Computed values

| Formula | Symmetry | Case | Functional | Remark | Surface energy [J/m²] |
|---|---|---|---|---|---|
| PtNiGe2 (platinum nickel germanide) | Pmn21 | (100) surface plane, 3.6 Å slab | PBE | doubtful: it includes the strain energy of another functional's geometry | 0.81 |
| SrCdF4 (strontium cadmium fluoride) | R-3m | (11-20) surface plane, 4.0 Å slab | PET-MAD-S 1.6 (machine-learned potential) | - | 0.53 |
| SnGe3Te4 | Cm | (010) surface, 6.3 Å film | PET-OMAD-S (machine-learned potential) | - | 0.50 |
| In3Ga2As5 (indium gallium arsenide) | Cm | (010) surface plane, 6.4 Å slab | PBE | - | 0.50 |
| iridium(III) selenide(010) slab | Pbcn | 12.6 Å slab | PBE | doubtful: it includes the strain energy of another functional's geometry | 1.08 |
| wurtzite zinc sulphide(10-10) slab | - | 16.4 Å slab | PBEsol | - | 0.48 |
| beta-NiMn(110) slab | - | 6.1 Å slab | revPBE | doubtful: it includes the strain energy of another functional's geometry | 1.87 |
| Hg2SSe(11-20) slab | P3m1 | 4.3 Å slab | PBE | - | 0.08 |